orthorhombic BiCoS (space group Pmn21), (010)-plane biaxial strain: +2.25% by r2SCAN-L → V/N 18.9 A^3/atom
Pb3GeTe8 (space group P422) by r²SCAN → ΔEf -0.16 eV per atom